First-principles data

| formula | system | theory | remark | result |
|---|---|---|---|---|
| 2×1-reconstructed (100) face of silicon with one hydrogen atom chemisorbed on every dimer atom | band of the bend of CH bonded to two C and Ru (mixed with the C-C stretch of CH bonded to two C and Ru; the 4th highest in wavenumber of 6 such; 2 modes per cell) at the reacting site after the step Si-H* + RuCp2 → Si-Ru(C5H5)* + CpH, supercell cross-section 1.2 nm² | GGA-PBEsol | not checked against measurements; the product may have lower forms; rough, from few k-points | infrared band strength per cell, summed over the two in-plane axes 21 km/mol |
| low-cristobalite SiO2(101) (single-silanol coverage: 4.9 nm⁻²) | band of the torsion of OH bonded to Si (one mode per cell) at the reacting site after the step O-H* + Si(nPr)(OMe)3 → O-Si(nPr)(OMe)2* + MeOH, supercell cross-section 1.6 nm² | r²SCAN+rVV10 | not checked against measurements; the product may have lower forms | integrated IR absorption intensity per cell, polarised along the surface normal 0.0 km/mol |